First-principles data

DFT (PBEsol) gives FeNi5 (Pmmm) a DOS within ~0.2 eV of E<sub>F</sub> of 1.152 states/eV per atom, a spin polarization around the Fermi energy of -70.50 %, a Voigt–Reuss–Hill shear modulus of 105.8 GPa, a VRH-averaged elastic modulus E of 274.1 GPa, a largest on-site spin moment of 2.641 Bohr magnetons and a Poisson's ratio ν<sub>H</sub> in the Hill approximation of 0.295.
SCAN+rVV10 gives Ba<sub>4</sub>Ga (001) (I4/m) (12.5 Å film) a DOS within ~0.2 eV of E<sub>F</sub> of 1.227 states/eV per atom.
DFT (r2SCAN) gives AgSb<sub>3</sub> (11-20) (R-3m) (12.6 Å film) (remark: doubtful: the cell's symmetry or starting geometry may have kept it from a lower structure) a DOS within ~0.2 eV of E<sub>F</sub> of 0.574 states/eV per atom.
DFT (r2SCAN) predicts that a (100)-cut slab of Mo<sub>2</sub>RuNi (about 8 Å thick ({110} on the underlying tetragonal axes), with Cu for the outermost Ni) has a DOS within ~0.2 eV of E<sub>F</sub> of 0.858 states/eV per atom.
r2SCAN+D3(BJ) gives MgYPdAg (110) (F-43m) (7.2 Å film) (remark: doubtful) a DOS within ~0.2 eV of E<sub>F</sub> of 0.626 states/eV per atom.
hybrid DFT (HSE06) gives BaAg<sub>4</sub>Sb<sub>2</sub> (001) (P4<sub>2</sub>/mnm) (11.2 Å film) a DOS within ~0.2 eV of E<sub>F</sub> of 0.199 states/eV per atom.
vdW-DF-C09 predicts that BaPtZn<sub>3</sub> (010) (Cmc2<sub>1</sub>) (12.0 Å film) has a DOS within ~0.2 eV of E<sub>F</sub> of 0.475 states/eV per atom.
r2SCAN+SOC gives the (100) surface of Y5SiSe5 (C2/m) (12.1 Å film) a DOS within ~0.2 eV of E<sub>F</sub> of 0.284 states/eV per atom.